Computed values

Task: estimate the HSE06 on r²SCAN geometries result for α-Ga2O3 (R-3c) with H on 2.08% of the O sites (1.3×10²¹ cm⁻³) (periodic array of neutral dopants, at the undoped r2SCAN lattice, no spin-orbit coupling) (remark: not checked against measurements).
Answer: impurity scattering potential for electrons (rms matrix element times cell volume) at q = 0.70 Å⁻¹ and 1.31 eV from the conduction band edge 160 eV Å³

Q: What does r²SCAN give for a vacancy of Ge next to interstitial H in diamond-cubic Ge [Fd-3m] (in its lowest form at each charge)?
A: The lowest principal elastic dipole moment at charge -2 and E_F = E_v (positive sign: defect expands the lattice) is -9.9 eV, the median eigenvalue of P_ij for q = -2 and E_F = E_v (positive = lattice expansion) is -1.9 eV and the highest principal component of the elastic dipole tensor, P_max (charge state -2, Fermi level at the valence band maximum, positive for expansion of the host) is -0.8 eV.

Q: What does rev-vdW-DF2 give for adsorbed CH3 on the aluminum-terminated (110) surface of Al3Ti already bearing 3.6 CH3CH(CH3)O per square nanometer (surface cell area 1.4 nm²)?
A: The q_Bader(ads) is -0.74 e, the Δφ on adsorption is 0.11 eV and the highest harmonic wavenumber of the adsorbate is 3035 cm-1.

Task: estimate the harmonic transition-state theory on r²SCAN+rVV10//rev-vdW-DF2 result for the reaction Hf(NH)F3* → HfNF3* + H* on Hf/N-terminated HfN(100) (remark: the same calculation in rev-vdW-DF2 missed its lab check on barriers; the barrier may be too low, as DFT didn't follow the whole path).
Answer: log10(k_f/s⁻¹) at 200 °C -1.1, log10(k_f/s⁻¹) at 300 °C 1.5, log10(k_f/s⁻¹) at 400 °C 3.3 and log10 of the reverse rate coefficient in s⁻¹ per surface site at 300 °C, for unit coverages of the reacting species 0.5

Q: What does PBE0-D3(BJ)//ωB97X-D3(BJ) give for an intermediate of the gas-phase ligand exchange BBr3 + BCl3 → BBr2Cl + BBrCl2 (singlet, with both the old and the new bonds) (remark: not checked against measurements)?
A: The 298 K enthalpy referenced to the isolated reactants is 48.0 kJ/mol.

Task: estimate the r²SCAN-D4/SMD//B3LYP-D4 with no outer waters result for the reaction of [TeO(OH)2(H2O)] with H4SiO4 in water to give [Te(H3SiO4)(OH)3] and H2O (ligand, in any protonation state: silicate) (remark: not checked against measurements, and ωB97M-V/SMD's mean absolute error on binding constants is 9.3 log units).
Answer: log_10 K (25 °C) 0.9

Task: estimate the r²SCAN result for amorphous Ru46W28N26 with one added Si atom (geometry-optimized from the largest cavities, site average) (remark: not checked against measurements; a learned potential made the glass; the glass settled further at some sites).
Answer: E_sol (ref. bulk Si) -0.55 eV

Task: estimate the r²SCAN result for an O atom (bonded to 4 Zn; 3.66 Å from the defect) at an O vacancy holding one H (charge +1; as H on metal; the missing O was bonded to 1 Ga and 3 Zn; nearest metals Ga at 1.7 Å, Zn at 2.2 Å, Zn at 2.3 Å, Zn at 2.6 Å and Zn at 3.4 Å) in amorphous gallium zinc oxide with an atomic Ga:Zn ratio of 1:2 (remark: such values missed their lab check; a learned potential made the glass).
Answer: C_Q(¹⁷O) 3.97 MHz and quadrupole asymmetry parameter η 0.14

Task: estimate the ωB97X-D3(BJ) result for the gas-phase addition OsO4 + N2H4 → OsO3(NH2NH)(OH) (remark: a species has a lower, rearranged form).
Answer: Hirshfeld charge on Os in the product 0.87 e

Task: estimate the r²SCAN result for Si on As's site next to interstitial H in cubic BAs [F-43m] (charge 0, Cs symmetry, atom: the defect's Si, with 1 H and 3 B as neighbours).
Answer: single-atom spring constant k_max along the stiffest direction with all other atoms clamped 22.5 eV/Å², self-force constant along the middle principal axis with the rest of the lattice frozen 22.3 eV/Å² and on-site force constant along the softest direction (all other atoms fixed) 15.0 eV/Å²

Task: estimate the r²SCAN result for palladium at the oxygen position in IrO2 [#136] (Δμ_i ≤ 0 and vacancy E_f ≥ 0 as the only bounds on the rich limits, no limits from other compounds) (remark: not checked against measurements).
Answer: Pd impurity formation energy in the Ir-rich limit, referenced to bulk Pd 4.85 eV and Pd impurity formation energy in the O-rich limit, referenced to bulk Pd 6.28 eV

Q: What does r²SCAN+rVV10//rev-vdW-DF2 give for NH2N* → NHN* + H* on Rh(100) (remark: the same calculation in rev-vdW-DF2 missed its lab check)?
A: The E_a from the adsorbed reactant is 0.71 eV.

Q: What does HISS give for a substitutional gold dopant adjacent to a substitutional selenium dopant in diamond cubic Si [#227] (μ_tot(q = +1) = 2 μB, μ_tot(q = 0) = 1 μB) (remark: the spin is unsure; such barriers missed their lab check, and real ones can be far lower)?
A: The activation barrier for capture of an electron at charge +1, Marcus model is 0.44 eV and the ΔE_b for h⁺ capture (Marcus), initial charge state 0 is 0.36 eV.

Q: What does r²SCAN+rVV10 give for a 5-atom In cluster on α-cristobalite SiO2(101) with 2.4 OSiMe3 and 2.4 OH per nm² (remark: this method missed its lab check; reactions weren't searched for, so a lower one may exist)?
A: The relative energy of the surface-bond-cleaving geometry versus the lowest-lying intact geometry is -0.16 eV.

Q: What does HSE give for interstitial H (charge 0; as a hydroxyl; nearest metals Ga at 2.1 Å, Ga at 2.5 Å, Ga at 2.6 Å, Ga at 3.0 Å and Ga at 3.0 Å) in amorphous Ga2O3 (remark: not checked against measurements; a learned potential made the glass; it may ionize in a larger cell)?
A: The energy above the mean of the adjacent charge states, positive if this form is never stable, only the hydride counted at -1 is 1.23 eV.

Q: What does DD-r²SCAN give for Ga on Mg's site in MgO [Fm-3m] (net spin 0 μB at charge +1 and 1 μB at charge 0) (remark: one charge is never the lowest (negative U); from an extrapolated curve; such barriers missed their lab check, and real ones can be far lower)?
A: The classical electron-capture energy barrier from the crossing of the configuration-coordinate curves, initial charge +1 is 0.04 eV and the activation barrier for capture of an electron at charge +1, Marcus model is 0.05 eV.

Q: What does rev-vdW-DF2 give for a bilayer of α-In2Se3-type Al2Te3 (fourfold side down) sliding from AbBcA BaAcB to AbBcA CbBaC stacking (sites lettered from the bottom, anions in capitals) (remark: not checked against measurements; rough, as the gap is nearly or fully closed; sensitive to the choice of valence shells)?
A: The interlayer binding energy (in AbBcA BaAcB stacking) is 17.20 meV/Å² and the peak interlayer shear stress (out of AbBcA BaAcB stacking) is 293 MPa.

Task: estimate the ωB97M-V//r²SCAN+rVV10 result for the reaction Sn* + 4 F* + Hacnac(g) → Sn vacancy + SnF3(acnac)(g) + HF(g) (acnac = 4-iminopent-2-en-2-olate) at a top Sn atom (originally bonded to 6 F) on SnF4(001) (1.65 nm² cell) (remark: r2SCAN+rVV10 missed its lab check on which materials etch).
Answer: overall reaction energy per removed atom 3.59 eV

Q: What does r²SCAN ΔSCF give for a Ga atom (neighbours O at 1.82, 1.83, 1.83 and 1.94 Å; nearest metal Ga at 3.00 Å; 3.17 Å from the defect) at interstitial H (charge +1; as a hydroxyl; nearest metals In at 2.5 Å, In at 2.6 Å, In at 2.7 Å, In at 2.7 Å and Ga at 3.2 Å) in amorphous indium gallium oxide with an atomic In:Ga ratio of 2:1 (remark: not checked against measurements; a learned potential made the glass; without the cell's charged background, about 0.2 eV higher per unit of positive charge)?
A: The core-electron binding energy shift ΔCEBE of Ga 2p from the Ga mean in the defect-free film is 0.35 eV.

Q: What does r²SCAN+rVV10//rev-vdW-DF2 give for NiCl2 on Ni/Si-terminated NiSi(111) with 7.8 preadsorbed Ni atoms/nm² (surface cell area 1.16 nm²) (remark: the same calculation in rev-vdW-DF2 missed its lab check on clean surfaces; it may split as it lands)?
A: The adsorption energy, with more negative values meaning stronger binding is -4.39 eV.

Task: estimate the HSE06 ΔSCF on r²SCAN geometries result for a Ga atom (neighbours O at 1.81, 1.87, 1.92, 2.08 and 2.08 Å; nearest metal In at 3.06 Å; 2.73 Å from the defect) at interstitial H (charge +1; as a hydroxyl; nearest metals In at 2.5 Å, In at 2.5 Å, In at 2.7 Å, Ga at 2.7 Å and Ga at 2.7 Å) in amorphous indium gallium oxide with an atomic In:Ga ratio of 1:2 (remark: not checked against measurements; a learned potential made the glass; without the cell's charged background, about 0.2 eV higher per unit of positive charge).
Answer: core-electron binding energy shift ΔCEBE of Ga 2p from the Ga mean in the defect-free film 0.10 eV

Q: What does r²SCAN+rVV10 give for the band of the symmetric N-H stretch of weakly hydrogen-bonded NH2 bonded to Si (2 modes per cell) at the reacting site after the step N-H* + HfI4 → N-HfI3* + HI on (0001) surface of β-Si3N4 bearing 6.0 NH2 and 6.0 NH per square nanometer (cell area 1.5 nm²) (remark: the product may have lower forms)?
A: The mean bond distance of the stretching bonds is 1.013 Å, the bond-parallel Cartesian force constant k_∥ between the two bonded atoms is 40.6 eV/Å² and the hydrogen-bond length from H to I or N is 2.54 Å.

Task: estimate the HSE06 ΔSCF result for a Si atom (bonded to 4 C at 1.88 to 1.91 Å; 4.5 Å from the defect's centre; 6.8 Å into the 4H-SiC from the interface) at interstitial H (charge +1; 4.8 Å into the 4H-SiC from the interface) in a stack of SiO2/4H-SiC(11-20) system with nitrogen incorporation (remark: atoms' shifts narrowly missed their lab check; one small model of the interface; the frozen core made Si's shifts 12% too large in test molecules).
Answer: ΔBE(Si 2p) vs. the interior average of defect-free 4H-SiC 0.41 eV

Q: What does PBEsol on r²SCAN geometries give for vacancy-mediated gallium diffusion in Ta2N [#162] (occupying the Ta lattice site, associated with a missing Ta atom) (remark: the same calculation in r2SCAN missed its lab check)?
A: The activation energy of diffusion at a fixed vacancy concentration is 3.28 eV.

Task: estimate the HSE result for silicon at the hafnium position adjacent to tungsten at the hafnium position in ordered Hf0.5Zr0.5O2 [#7] (polar orthorhombic phase, Hf and Zr in alternate (001) planes, charge +1, spin 1/2, about C1 symmetry, nucleus: O with 1 W at 1.97 Å, 1 Hf at 2.18 Å and 1 Zr at 2.22 Å, 1.97 Å from the atom with the most spin).
Answer: smallest-magnitude principal value of the ¹⁷O hyperfine tensor 7.40 MHz, intermediate-magnitude principal value of the ¹⁷O hyperfine tensor 9.58 MHz, largest-magnitude principal value of the ¹⁷O hyperfine tensor -16.2 MHz and core correction A_1c to the ¹⁷O Fermi-contact hyperfine coupling 4.40 MHz

Task: estimate the HSE06 (partly with r²SCAN force constants) + T-matrix result for cadmium at the silicon position in zinc-blende Ge0.5Si0.5 [#216] (ordered model, q = -2) (remark: not checked against measurements; the real, disordered material conducts heat much less well).
Answer: frequency of the lowest phonon-scattering resonance, sharp or broad, determined from scattering phase shifts 1.8 THz

Q: What does HSE give for nitrogen at the oxygen position adjacent to tin at the hafnium position in monoclinic HfO2 [#14] (charge 0, spin 1/2, on the O site with 3 Hf at a mean 2.08 Å, about C1 symmetry, nucleus: O with 4 Hf at 2.14 to 2.25 Å, 3.0 Å from the atom with the most spin) (remark: this charge is never the stable one)?
A: The a_iso(¹⁷O) is -4.37 MHz, the uniaxial hyperfine constant b of the oxygen-17 nucleus (A∥ = a + 2b) is -2.19 MHz, the ¹⁷O NQCC is -0.75 MHz, the η is 0.82, the Voronoi spin population of the atom is 0.013 electrons and the integrated s spin density inside the atomic PAW sphere is 0.001 electrons.

Q: What does HSE06-D3(BJ)//r²SCAN+rVV10 give for the ligand transfer F* + SiCl(CH3)3 → Cl* + SiF(CH3)3, which hands Cl to a top Hf atom (originally bonded to 6 F) on HfF4 (amorphous) (1.39 nm² surface cell) (remark: not checked against measurements; one site of one small amorphous model)?
A: The adsorption energy E_ads prior to reaction, with negative values for exothermic adsorption is -0.84 eV, the reaction energy from the separated reactants to the separated products is -0.20 eV, the ΔE_rxn (separated reactants → adsorbed products, before desorption) is -1.14 eV and the ΔE_des of the gaseous product is 0.94 eV.

Q: What does r²SCAN+rVV10 give for one NO molecule in amorphous SiBCN with 8% H (modelled as Si28B24N54C8H10) (at one cell's lowest site, centred 2.62 Å from the nearest atom of the undisturbed glass, closest contact O to H 2.24 Å, at rest) (remark: the glass is a bond-switching model; the search can miss sites where the gas takes an electron or reacts; for the intact gas, which may also react with the glass; a structure isn't fully relaxed; another electronic state may be lower)?
A: The net molecular charge (Bader) is -0.28 e, the molecular spin population as a fraction of that of the isolated molecule is 1.23, the separation of the bonded atoms in the molecule is 1.197 Å, the max. glass-atom displacement is 0.15 Å and the glass deformation energy E_def is 0.09 eV.

Q: What does r²SCAN+rVV10 give for a 6-atom Co cluster on bare wurtzite ZnO(10-10) (unreacted with the surface) (remark: this method missed its lab check; a larger cell may hold a lower, longer shape; rests on an intact structure that is metastable against reacting with the surface; the flat form isn't level)?
A: The energy change on going from the flat-lying to the heaped or upright form is 0.11 eV.

Q: What does r²SCAN give for polar orthorhombic ZrO2 (space group Pca2_1) with 3.12% of the cations replaced by V and 1.56% of the anions replaced by N (stress-free, one Zr31VO63N SQS, monodomain, 1 = long axis, 3 = polarization direction with fluorite as the nonpolar reference) (remark: not checked against measurements; functionals disagree widely)?
A: The piezoelectric modulus e33 is -1.54 C/m².

Q: What does HSE give for gallium at the aluminum position adjacent to magnesium at the aluminum position in α-Al2O3 (charge +2, spin 3/2, about C1 symmetry, nucleus: Mg with 6 O at 1.89 to 2.22 Å, part of the defect, 3.25 Å from the atom with the most spin)?
A: The e²qQ/h for ²⁵Mg is 14.9 MHz, the η is 0.07 and the Voronoi spin population of the atom is -0.003 electrons.